Relaxed structures from a DFT study of C on Si's site near the interface of nitrided SiO2 on the polar faces of 4H-SiC

They can include metastable forms and reference structures, such as a clean host or a free molecule. Learned potentials proposed many of the starting structures, and made any amorphous part.

A periodic cell (C167H6N26O124Si243), relaxed in HSE06:
566
Lattice="10.6704 11.089 0 -11.524 11.089 0 -0.4669 -0.38 26.8402" pbc="T T T"
C 7.502 11.867 0.538
C -3.557 11.762 0.576
C 3.296 7.308 0.699
C 0.196 7.952 0.691
C -9.547 13.134 0.733
C 1.586 13.158 0.731
C -5.15 17.675 0.749
C -0.992 2.951 0.806
C -4.826 6.547 0.782
C -1.416 14.014 0.818
C 2.695 18.449 0.763
C 1.204 5.066 0.881
N -2.742 8.789 0.922
N 8.588 9.033 0.908
N -5.723 9.579 0.914
N 5.436 9.6 0.871
N 10.345 10.861 0.907
N -0.561 10.969 0.924
N 4.556 12.495 0.943
C 0.764 16.158 0.887
N -1.877 5.837 1.032
N -8.67 10.289 1.001
N 2.453 10.259 0.961
N -6.532 12.478 0.955
N -4.435 14.707 0.989
N 6.639 14.734 0.996
N -7.331 15.387 0.994
N 3.738 15.403 1.006
N -2.319 16.915 1.012
C -1.635 20.627 1.059
Si -0.627 17.547 1.245
Si -6.155 7.886 1.337
Si 5.043 7.885 1.29
Si 1.992 8.56 1.343
Si -1.062 9.29 1.319
Si -4.016 10.003 1.299
Si 7.117 10.111 1.251
Si -1.807 12.217 1.335
Si 9.212 12.258 1.307
Si 0.743 3.34 1.441
Si 2.943 5.53 1.439
Si -3.087 7.09 1.431
Si -6.968 10.778 1.407
Si 4.139 10.782 1.374
Si -9.99 11.383 1.401
Si 1.145 11.422 1.379
Si -4.848 13.001 1.368
Si 6.215 13.038 1.364
Si -7.777 13.685 1.384
Si 3.305 13.705 1.383
Si 0.316 14.445 1.44
Si -2.747 15.24 1.442
Si -5.668 15.89 1.448
Si -3.401 18.201 1.421
Si -2.349 4.156 1.452
Si -0.178 6.259 1.481
Si 5.377 15.895 1.468
Si 2.458 16.626 1.462
Si 1.428 19.78 1.547
C -0.658 19.699 1.692
C -6.096 7.778 3.242
C 5.008 7.786 3.201
C 1.996 8.5 3.238
C -0.973 9.238 3.227
C -3.974 10.027 3.218
C 7.172 10.028 3.163
C -1.843 12.219 3.234
C 9.268 12.207 3.199
C 6.284 12.952 3.249
C -1.203 20.188 3.208
C 0.742 3.337 3.304
C -2.268 4.084 3.314
C 2.885 5.573 3.304
C -0.122 6.29 3.33
C -3.12 7.056 3.303
C -6.953 10.742 3.288
C 4.158 10.736 3.256
C -9.966 11.457 3.277
C 1.156 11.464 3.265
C -4.811 12.953 3.257
C -7.816 13.689 3.273
C 3.285 13.685 3.276
C 0.322 14.408 3.305
C -2.684 15.182 3.306
C -5.661 15.933 3.309
C 5.423 15.923 3.33
C 2.456 16.656 3.327
C -0.517 17.356 3.262
C -3.509 18.178 3.28
C 1.64 19.6 3.372
Si 8.919 10.43 3.78
Si 0.299 1.609 3.896
Si 2.452 3.839 3.922
Si -0.553 4.564 3.932
Si -3.545 5.328 3.94
Si 4.589 6.075 3.908
Si 1.591 6.792 3.915
Si -1.41 7.539 3.919
Si -4.395 8.296 3.889
Si 6.719 8.304 3.855
Si -7.344 9.011 3.936
Si 3.717 9.011 3.867
Si 0.723 9.739 3.883
Si -2.261 10.487 3.864
Si -5.244 11.24 3.902
Si 5.872 11.231 3.876
Si -8.238 11.966 3.908
Si 2.866 11.961 3.9
Si -0.125 12.692 3.895
Si 7.981 13.433 3.894
Si -3.111 13.451 3.899
Si -6.092 14.189 3.905
Si 4.996 14.183 3.913
Si 2.022 14.92 3.926
Si -0.953 15.665 3.897
Si -3.95 16.429 3.914
Si 4.151 17.156 3.934
Si 1.157 17.866 3.932
Si -1.77 18.56 3.925
Si 0.366 20.817 3.975
C 8.876 10.453 5.709
C 0.307 1.609 5.783
C 2.45 3.839 5.802
C -0.546 4.57 5.808
C -3.536 5.321 5.816
C 4.585 6.069 5.793
C 1.591 6.793 5.802
C -1.406 7.537 5.803
C -4.395 8.281 5.793
C 6.706 8.282 5.761
C -7.36 9.01 5.827
C 3.717 9.005 5.772
C 0.731 9.735 5.778
C -2.258 10.479 5.766
C -5.242 11.233 5.799
C 5.867 11.221 5.774
C -8.231 11.966 5.801
C 2.872 11.96 5.792
C -0.122 12.693 5.786
C -3.107 13.443 5.79
C 7.995 13.43 5.782
C -6.087 14.188 5.792
C 5.011 14.18 5.798
C 2.026 14.921 5.809
C -0.965 15.658 5.795
C -3.959 16.42 5.797
C 4.158 17.154 5.817
C 1.166 17.878 5.825
C -1.82 18.612 5.809
C 0.323 20.832 5.838
Si 0.74 3.338 6.411
Si -2.259 4.079 6.408
Si 2.882 5.568 6.415
Si -0.124 6.306 6.413
Si -3.112 7.047 6.429
Si -6.089 7.781 6.446
Si 5.004 7.787 6.412
Si 2.013 8.515 6.421
Si -0.976 9.258 6.416
Si -3.963 10 6.418
Si 7.153 9.992 6.384
Si -6.945 10.736 6.436
Si 4.152 10.727 6.407
Si -9.933 11.468 6.425
Si 1.16 11.458 6.399
Si -1.829 12.2 6.397
Si 9.275 12.183 6.378
Si 6.288 12.944 6.414
Si -4.81 12.955 6.422
Si -7.791 13.695 6.415
Si 3.305 13.688 6.415
Si 0.312 14.424 6.407
Si -2.679 15.178 6.399
Si -5.664 15.919 6.417
Si 5.429 15.911 6.431
Si 2.453 16.649 6.428
Si -0.544 17.381 6.423
Si -3.533 18.138 6.417
Si -1.388 20.332 6.421
Si 1.602 19.595 6.452
C -1.401 1.094 8.26
C 0.743 3.337 8.29
C -2.264 4.085 8.278
C -5.243 4.819 8.317
C 2.885 5.564 8.292
C -0.127 6.309 8.287
C -3.11 7.042 8.319
C -6.095 7.774 8.331
C 5.001 7.779 8.303
C -9.08 8.508 8.343
C 2.012 8.512 8.318
C -0.973 9.26 8.308
C -3.966 9.995 8.309
C 7.142 9.993 8.284
C -6.951 10.733 8.327
C 4.149 10.726 8.304
C -9.932 11.459 8.296
C 1.164 11.452 8.278
C -1.83 12.193 8.275
C 6.287 12.948 8.302
C -4.813 12.955 8.31
C -7.784 13.696 8.292
C 3.312 13.691 8.292
C 0.314 14.425 8.291
C -2.691 15.181 8.274
C -5.669 15.913 8.306
C 2.458 16.649 8.306
C -0.553 17.394 8.298
C -3.537 18.134 8.31
C -1.397 20.345 8.312
Si -0.999 2.832 8.857
Si -3.96 3.589 8.934
Si 1.17 5.097 8.886
Si -1.822 5.802 8.932
Si 0.298 8.022 8.949
Si -2.68 8.772 8.942
Si 5.431 9.496 8.934
Si 2.437 10.235 8.949
Si -11.634 10.981 8.936
Si -0.538 10.984 8.933
Si -3.532 11.72 8.936
Si 7.568 11.714 8.925
Si -6.52 12.46 8.945
Si 4.577 12.453 8.934
Si -9.481 13.171 8.892
Si 1.613 13.167 8.884
Si -1.427 13.928 8.862
Si -4.386 14.685 8.932
Si -7.372 15.419 8.945
Si 0.743 16.182 8.895
Si -2.25 16.893 8.932
Si -5.245 17.637 8.94
Si -3.104 19.859 8.937
Si -4.817 6.543 8.953
Si -7.8 7.274 8.971
Si 3.295 7.281 8.951
Si -5.671 9.496 8.956
Si -8.66 10.236 8.966
Si 3.723 15.413 8.952
Si -0.127 19.106 8.959
C -1.007 2.831 10.706
C 1.171 5.108 10.746
C -9.472 13.158 10.749
C 1.623 13.155 10.744
C -1.436 13.925 10.711
C -3.954 3.595 10.826
C -1.82 5.799 10.831
C -4.817 6.542 10.845
C -2.679 8.779 10.833
C 5.42 9.484 10.836
C -11.628 10.991 10.838
C -0.532 10.992 10.837
C -3.532 11.723 10.831
C 7.567 11.721 10.822
C -6.527 12.457 10.838
C 4.57 12.453 10.828
C -4.381 14.688 10.827
C 0.744 16.196 10.754
C -2.248 16.89 10.833
C -5.245 17.634 10.835
C -3.106 19.868 10.829
C -7.812 7.268 10.873
C 3.285 7.271 10.857
C 0.283 8.018 10.856
C -5.68 9.484 10.853
C -8.67 10.229 10.873
C 2.428 10.228 10.859
C -7.372 15.419 10.854
C 3.725 15.416 10.859
C -0.144 19.105 10.865
Si 0.736 3.335 11.137
Si 0.309 14.422 11.14
Si -1.385 1.142 11.43
Si -2.226 4.061 11.431
Si -3.102 7.047 11.434
Si 7.123 10 11.447
Si -1.811 12.234 11.433
Si -4.82 12.965 11.439
Si 6.277 12.96 11.433
Si -2.654 15.153 11.434
Si -3.53 18.137 11.431
Si -5.228 4.819 11.478
Si 2.849 5.542 11.486
Si -0.116 6.276 11.485
Si -6.107 7.75 11.498
Si 4.99 7.752 11.486
Si -9.109 8.494 11.491
Si 1.988 8.495 11.481
Si -0.976 9.282 11.472
Si -3.974 10.001 11.455
Si -6.953 10.728 11.465
Si 4.144 10.725 11.454
Si -9.93 11.485 11.503
Si 1.167 11.484 11.497
Si -7.815 13.692 11.462
Si 3.281 13.687 11.458
Si -5.654 15.912 11.475
Si 2.421 16.627 11.494
Si -0.544 17.364 11.49
Si -1.403 20.369 11.474
C 0.734 3.33 12.86
C 0.309 14.416 12.863
C -1.369 1.172 13.328
C -2.192 4.049 13.348
C -3.096 7.059 13.296
C -3.986 10.011 13.339
C 7.109 10.011 13.332
C 4.137 10.71 13.344
C -1.795 12.261 13.331
C -4.838 12.976 13.308
C 6.258 12.973 13.302
C -3.523 18.149 13.294
C -5.189 4.83 13.391
C 2.825 5.503 13.423
C -0.126 6.252 13.437
C -6.127 7.721 13.418
C 4.969 7.722 13.408
C -9.129 8.484 13.374
C 1.968 8.484 13.366
C -0.985 9.314 13.38
C -6.959 10.713 13.354
C -7.835 13.704 13.368
C 3.263 13.7 13.365
C -2.618 15.139 13.351
C -5.615 15.922 13.39
C 2.398 16.589 13.43
C -0.554 17.34 13.442
C -1.412 20.403 13.382
C -9.932 11.508 13.489
C 1.166 11.505 13.484
Si 0.358 1.842 13.884
Si -2.69 2.358 13.915
Si 2.211 3.737 13.877
Si -0.373 4.383 13.888
Si -3.43 5.331 13.915
Si -1.418 7.583 13.95
Si -7.413 8.983 13.93
Si 3.683 8.982 13.922
Si -2.294 10.557 13.941
Si 8.801 10.556 13.937
Si -5.268 11.253 13.944
Si 5.827 11.251 13.937
Si -0.067 12.928 13.886
Si -3.115 13.448 13.921
Si 1.785 14.823 13.879
Si -0.798 15.47 13.891
Si -3.856 16.422 13.918
Si 4.553 5.961 14.049
Si -4.394 8.265 13.966
Si 6.7 8.265 13.96
Si -8.189 11.98 14.002
Si 2.908 11.977 13.996
Si -6.101 14.219 13.987
Si 4.995 14.215 13.984
Si -1.846 18.672 13.953
Si -6.544 5.96 14.053
Si 1.567 6.733 14.079
Si -10.38 9.745 14.064
Si 0.718 9.744 14.06
Si 1.139 17.82 14.085
C 0.734 3.301 15.173
C 0.309 14.386 15.176
H -4.376 8.26 15.446
H 6.714 8.263 15.44
O -3.134 5.453 15.527
O 3.482 8.939 15.544
O -3.559 16.546 15.529
O -2.711 2.193 15.554
O -7.616 8.942 15.552
O -2.55 10.745 15.574
O 8.544 10.744 15.57
O -7.884 12.064 15.625
O 3.21 12.057 15.619
O -3.134 13.283 15.56
O 4.546 5.673 15.689
N -1.59 7.778 15.661
N -5.225 11.508 15.685
N 5.868 11.505 15.679
N -6.151 14.197 15.749
N 4.943 14.192 15.745
O 4.123 16.762 15.692
N -2.019 18.869 15.665
N 0.733 9.43 15.804
N 0.304 20.52 15.809
N 1.63 6.799 15.86
N 1.202 17.888 15.865
Si -3.604 11.85 16.187
Si 7.488 11.849 16.179
H 0.718 3.273 16.261
Si -8.974 8.442 16.284
Si 2.126 8.443 16.282
Si -6.469 12.56 16.288
Si 4.623 12.556 16.284
H 0.292 14.358 16.263
Si -2.106 6.322 16.421
Si -2.531 17.412 16.427
O -0.736 5.449 16.692
Si -0.62 8.779 16.687
Si -6.514 15.586 16.73
Si 4.582 15.58 16.728
O -1.16 16.539 16.699
Si -1.048 19.869 16.692
Si 0.607 6.264 17.176
Si 0.182 17.354 17.185
O -4.974 5.166 17.705
O -2.876 6.766 17.739
O 0.026 7.69 17.716
O -5.403 16.271 17.702
O -3.299 17.857 17.747
O -0.404 18.78 17.72
O -8.529 8.445 17.813
O 2.571 8.454 17.812
O -1.325 9.697 17.816
O -3.616 11.963 17.767
O 7.475 11.963 17.758
O -7.598 15.021 17.84
O 3.488 15.019 17.829
O -1.749 20.793 17.82
O -6.625 12.61 17.904
O 4.463 12.609 17.901
Si -4.224 6.346 18.509
Si -4.643 17.433 18.521
O 1.139 5.662 18.609
O 0.723 16.758 18.618
O -5.145 7.67 18.666
O 5.972 7.672 18.703
Si 3.558 13.677 18.749
O 0.273 0.665 18.827
O -0.147 11.739 18.822
Si -7.531 13.675 18.755
O -9.015 13.078 18.959
O 2.079 13.074 18.971
Si -1.088 10.471 19.208
Si 10.003 10.484 19.211
O -5.071 10.33 19.303
O 6.021 10.338 19.308
Si -3.907 11.466 19.266
Si 7.182 11.473 19.258
Si -8.645 8.861 19.351
Si 2.46 8.86 19.354
O -9.038 10.427 19.387
O 2.071 10.427 19.404
Si -9.812 11.837 19.57
Si 1.283 11.83 19.579
Si -5.571 8.829 19.713
Si 5.532 8.838 19.736
O -2.527 10.834 19.77
O 8.561 10.845 19.767
O -3.663 5.818 19.921
O -4.086 16.877 19.924
Si 0.671 6.381 20.028
O -7.159 8.774 19.965
O 3.943 8.767 19.973
Si 0.239 17.475 20.036
O -0.966 6.221 20.14
O 1.426 7.837 20.082
O -4.118 12.803 20.142
O 6.973 12.818 20.123
O -1.395 17.285 20.114
O 0.988 18.936 20.084
O -6.919 13.871 20.229
O 4.175 13.896 20.218
O -0.386 9.814 20.553
O -0.825 20.924 20.562
O -2.185 3.888 20.84
Si -2.308 5.516 20.751
Si -2.727 16.588 20.753
O -2.613 14.96 20.88
O -4.891 8.431 21.114
O 6.206 8.471 21.149
O -10.122 11.97 21.168
O 0.954 11.962 21.174
Si -3.197 2.711 21.319
O 1.182 5.667 21.396
Si -3.622 13.775 21.351
O 0.727 16.79 21.425
Si 4.688 13.712 21.735
Si -10.913 10.7 21.827
Si 0.182 10.677 21.828
Si -6.415 13.692 21.751
O -4.994 14.456 21.9
O 6.107 14.483 21.876
O -3.538 10.407 22.138
O 5.007 12.171 22.144
O -2.572 6.095 22.228
O 7.614 10.415 22.167
O -6.105 12.157 22.181
O -2.961 17.215 22.213
O -2.479 1.846 22.487
Si -4.527 9.187 22.475
Si 6.608 9.21 22.509
O -2.909 12.895 22.513
O -0.586 0.086 22.777
O -9.877 9.925 22.802
O 1.238 9.922 22.8
O -1.039 11.108 22.768
O -7.552 14.204 22.764
O 3.571 14.211 22.771
Si 1.281 5.785 23
Si -2.594 11.381 23.002
Si 8.527 11.437 23.002
Si 0.831 16.866 23.032
O -5.835 9.779 23.207
O 5.334 9.835 23.271
O -3.794 8.148 23.425
O 7.329 8.15 23.444
O 1.83 4.379 23.543
Si -3.402 6.599 23.497
O 2.327 6.923 23.456
Si -6.277 11.29 23.534
Si 4.845 11.344 23.523
O 1.401 15.445 23.506
Si -3.791 17.69 23.493
O 1.867 18.007 23.508
O -4.743 5.718 23.712
O -0.108 6.125 23.744
O -5.124 16.786 23.678
O 3.283 11.313 23.84
O -0.536 17.166 23.821
O -7.838 11.305 23.864
Si 3.177 3.667 24.045
Si 2.74 14.748 24.037
Si 2.031 10.362 24.149
Si -9.104 10.37 24.159
O -2.952 11.015 24.558
O 8.164 11.148 24.573
O 4.582 7.314 24.669
O 4.197 4.682 24.785
Si 5.293 5.866 24.83
O -2.475 6.548 24.801
O -6.579 7.324 24.751
Si -8.174 7.54 24.848
Si 2.99 7.529 24.787
O -5.426 11.855 24.808
O 5.683 12.002 24.767
O 3.725 15.781 24.798
O -2.886 17.627 24.805
Si -5.854 5.878 24.864
O -8.588 9.078 24.947
O 2.579 9.064 24.912
Si -0.987 6.072 25.1
O -10.052 11.243 25.129
O 1.101 11.209 25.148
O -8.901 13.643 25.088
O 2.187 13.626 25.063
Si -1.462 16.986 25.142
O -0.076 2.187 25.224
O -0.512 13.165 25.236
O -1.7 15.405 25.349
O -2.849 2.415 25.351
O -3.299 13.336 25.379
O -1.13 4.497 25.489
Si -3.962 11.85 25.531
Si 7.139 12.012 25.499
Si 1.398 1.67 25.69
Si 0.986 12.729 25.698
Si -1.383 2.941 25.831
Si -1.84 13.892 25.829
O 2.544 6.731 26.136
O -0.311 7.156 26.136
O -5.035 5.889 26.249
O -5.418 16.988 26.219
O 2.016 17.871 26.202
O -0.896 17.723 26.456
H 0.775 4.692 26.632
H 0.405 15.742 26.639
